First-principles data

compound; system; method; remark; binding energy (positive if bound) relative to a free H atom and a free F atom (charge +2 before and after) [eV]; binding energy (positive if bound) relative to a free H atom and a free F atom (charge 0 before and after) [eV]; binding energy (positive if bound) relative to a free H atom and a free F atom (Fermi level at the VBM of amorphous InGaZnO4) [eV]; binding energy (positive if bound) relative to a free H atom and a free F atom (Fermi level at mid-gap of amorphous InGaZnO4) [eV]; binding energy (positive if bound) relative to a free H atom and a free F atom (Fermi level at the CBM of amorphous InGaZnO4) [eV]
O vacancy with extra H and F, near the a-SiO2/a-InGaZnO4 interface; 5.6 Å from interface 1 on the amorphous SiO2 side; HISS; "one site in one model; not checked against measurements"; 8.04; 7.78; 8.04; 8.04; 8.04